{"compound": "LiKSeO4", "space_group": "F-43m, cubic", "method": "WC", "E_form [eV per atom]": -1.4}